First-principles data

BiSb3Se6 [Cm], Si substituting for Sb (SiSb) (site 3 of 3), 1 in 9 by GGA-PBEsol -> net spin moment of the cell 0.948 μB, largest spin moment on one atom 0.172 μB
NaGeP(11-20) slab [P6_3mc], 5.4 Å film by r2SCAN+rVV10 -> ionization potential 4.02 eV
Hf4C3O [Cmmm], B substituting for C (site 1 of 2), 1 in 12 by r²SCAN -> density of states within about 0.4 eV of the Fermi level 0.215 states/eV per atom
CaPb2O2Cl2 [C2/m], sheet, 1 layer by HSE -> calculated smallest direct gap 4.223 eV
ScCuOS(100) slab [P4/nmm], 14.4 Å film by r2SCAN+D3(BJ)-ATM (remark: doubtful: the cells may differ in a second way, such as a distortion that only some of them made, so their differences needn't come from the stated change) -> electron affinity 2.37 eV
La3Ir, (100) surface slab, about 11 Å thick by HSE -> calculated band gap 0.00 eV
La3Mn2N5 [Immm] by HISS (remark: not the ground state) -> largest spin moment on one atom 3.244 μB
HfZr2C3(001) slab [I4/mmm], 13.9 Å film by r²SCAN -> density of states within about 0.2 eV of the Fermi level 0.121 states/eV per atom
Ta5Ru [Cmmm], (010) surface, 13.7 Å film by vdW-DF2 -> calculated band gap 0.00 eV
TaSiP [P4/nmm] by r2SCAN+SOC -> density of states within about 0.2 eV of the Fermi level 0.220 states/eV per atom
Ba2Sr4Bi3O2 [I4/mmm] by HSE -> calculated band gap 0.00 eV
ScPd7Ga2 [I4/mmm] by PET-OMAD-S (machine-learned potential) -> shear modulus (Hill average) 44.74 GPa, Young's modulus (Hill average) 122.0 GPa, elastic constant C11 198.3 GPa, elastic constant C12 124.2 GPa, elastic constant C13 125.1 GPa, elastic constant C33 188.4 GPa
Ag2TeI6 [P-31m], atomically thin sheet, 4 layers by HSE06+D3 -> mean distance to the nearest neighbour 2.960 Å, height between the outermost atoms 24.64 Å, mean spacing of the layers 7.053 Å
ordered Ge0.125Si0.875 [P2/c] by r²SCAN -> lattice constant a 7.732 Å, lattice constant b 5.466 Å, lattice constant c 8.642 Å
CrB4 [Pnnm], (001) surface, 7.1 Å film by BEEF-vdW -> density of states within about 0.2 eV of the Fermi level 0.341 states/eV per atom, spin polarisation near the Fermi level -13.92 %, largest spin moment on one atom 0.918 μB
ScZn2Ga [P4/mmm], Sn substituting for Ga (SnGa), 1 in 8 by r²SCAN -> lattice constant a 4.023 Å, lattice constant c 4.119 Å, mean distance from the doped site to its 12 nearest neighbours 2.928 Å, change in volume per atom 1.424 %
Zr6IrTe2 [P31m], neutral Ir-on-Te antisite (IrTe), 27-atom cell, from the pure elements by SevenNet-l3i5 (machine-learned potential) -> formation energy 0.08 eV
NaNiO6I(11-20) slab [P312], 7.4 Å film by HISS -> magnetic moment 0.15 μB/atom
In3P2As(100) slab [Pmn2_1], 4.2 Å film by r²SCAN -> electron affinity 3.50 eV
Ca5Mg4Al [P4/mmm] by DFT-LDA -> density of states within about 0.4 eV of the Fermi level 0.775 states/eV per atom
Cu3Au-type PuPd3(111) slab, 4.7 Å film by GGA-PBEsol -> surface energy 1.56 J/m2
alpha-NiMoO4, Zn substituting for Ni (ZnNi) (site 2 of 2), 1 in 4 by HSE -> calculated widest gap near the Fermi level 4.009 eV, calculated gap between filled and empty levels 4.009 eV, net spin moment of the cell 6 μB, largest spin moment on one atom 1.721 μB [measured: undoped NiMoO4 (C2/m): band gap = 2.0 eV]
MgRhPdZn(110) slab [F-43m], 4.3 Å film by vdW-DF-C09 -> density of states within about 0.2 eV of the Fermi level 0.512 states/eV per atom
MnRhAs(11-20) slab [P6_3mc], 8.1 Å film by MS1 -> density of states within about 0.2 eV of the Fermi level 0.521 states/eV per atom, spin polarisation near the Fermi level 3.57 %, largest spin moment on one atom 3.950 μB